Calculated properties

Formula  Space group  Case  Method  Remark  Result  experimental value
fluorite cadmium fluoride  Fm-3m  neutral F self-interstitial, 24-atom supercell  DFT-PBEsol  -  net μ_spin per cell 1 μ_B; largest local magnetic moment (spin contribution) 0.433 μ_B  -
TiRhCl6  C2  sheet, 2 layers  DFT (LDA)  -  largest local magnetic moment (spin contribution) 0.389 μ_B  -
palladium  Fm-3m  Fe on a lattice site, 1-in-27 replacement  DFT-PBEsol  -  length of lattice vector a 3.865 angstrom; mean dopant–neighbour distance over the 12 closest atoms 2.697 angstrom; relative change in mean atomic volume -0.989 %  -
β-silicon nitride  -  (0001) slab, film thickness 5.9 Å  PBE+D3(BJ)  doubtful: it includes the strain energy of another functional's geometry  surface formation energy 3.06 J/m²  Si3N4 (phase not stated): mean surface energy 1.8 J/m² (clean powder surface)